Computed values

At the ωB97M-V/SMD//B3LYP-D4 with 12 explicit outer waters level, [Pb(C₂H₄NO₂)₂] (solvent: water) (seesaw, singlet, ligand bound by 2 amine N and 2 carboxyl O; ligand, in any protonation state: glycinate) shows a total intrinsic atomic orbital charge on the outer waters of -0.30 e.
At the ωB97M-V/SMD//B3LYP-D4 with 12 explicit outer waters level, [Pd(C₃H₃O₄)(H₂O)₃]+ in water (square planar, singlet, ligand bound by 1 carboxyl O, protonated at carboxyl O; ligand, in any protonation state: malonate) shows a total intrinsic atomic orbital charge on the outer waters of 0.47 e.
At the ωB97M-V/SMD//B3LYP-D4 with 12 explicit outer waters level, [Au(C₂H₈N₂)₂]3+ (solvent: water) (square planar, singlet, ligand bound by 4 amine N; ligand, in any protonation state: ethylenediamine) shows a total intrinsic atomic orbital charge on the outer waters of 0.48 e.
At the ωB97M-V/SMD//B3LYP-D4 with 12 explicit outer waters level, aqueous [Sb(C2H4NO2)2(OH)(H2O)] (pentagonal pyramidal, singlet, ligand bound by 2 amine N and 2 carboxyl O; ligand, in any protonation state: glycinate) shows a total intrinsic atomic orbital charge on the outer waters of -0.17 e.
According to ωB97M-V/SMD//B3LYP-D4 with 12 explicit outer waters, [Co(C₂H₇NO)₂(H₂O)₂]3+ (solvent: water) (octahedral, singlet, ligand bound by 2 alcohol OH and 2 amine N, protonated at coordinated alcohol O ×2; ligand, in any protonation state: ethanolamine) has a total intrinsic atomic orbital charge on the outer waters of 0.71 e.
According to ωB97M-V/SMD//B3LYP-D4 with 12 explicit outer waters, [Cu(C₉H₆NO)(H₂O)] (solvent: water) (T-shaped, singlet, ligand bound by 1 phenolic O and 1 ring N; ligand, in any protonation state: 8-hydroxyquinolinate) has a total intrinsic atomic orbital charge on the outer waters of -0.10 e.
According to ωB97M-V/SMD//B3LYP-D4 with 12 explicit outer waters, TaO(C₂H₃O₂)(OH)₄²⁻ (aq) (octahedral, singlet, ligand bound by 1 carboxyl O; ligand, in any protonation state: acetate) has a total intrinsic atomic orbital charge on the outer waters of -0.66 e.
According to ωB97M-V/SMD//B3LYP-D4 with 12 explicit outer waters, [Cu(C₅H₁₀NO₂S)(H₂O)₃]+ in water (octahedral, doublet, ligand bound by 1 amine N, 1 carboxyl O and 1 thioether S; ligand, in any protonation state: L-methioninate) has a total intrinsic atomic orbital charge on the outer waters of 0.21 e.
At the ωB97M-V/SMD//B3LYP-D4 with 12 explicit outer waters level, [Mo(C₄H₄O₆)(H₂O)₃]+ in water (octahedral, quartet, ligand bound by 1 alcohol OH and 2 carboxyl O, protonated at alcohol O and coordinated alcohol O; ligand, in any protonation state: L-tartrate) shows a total intrinsic atomic orbital charge on the outer waters of 0.41 e.
According to ωB97M-V/SMD//B3LYP-D4 with 12 explicit outer waters, [La(C₂H₃O₂)₂(H₂O)₅]+ in water (capped square antiprismatic, singlet, ligand bound by 4 carboxyl O; ligand, in any protonation state: acetate) has a total intrinsic atomic orbital charge on the outer waters of 0.20 e.
At the ωB97M-V/SMD//B3LYP-D4 with 12 explicit outer waters level, WO₂(C₃H₂O₄)₂²⁻ (aq) (octahedral, singlet, ligand bound by 4 carboxyl O; ligand, in any protonation state: malonate) shows a total intrinsic atomic orbital charge on the outer waters of -0.51 e.
According to ωB97M-V/SMD//B3LYP-D4 with 12 explicit outer waters, [Mn(H₃SiO₄)(H₂O)₅]²⁺(aq) (octahedral, quintet, ligand bound by 1 O, protonated at O ×3; ligand, in any protonation state: silicate) has a total intrinsic atomic orbital charge on the outer waters of 0.79 e.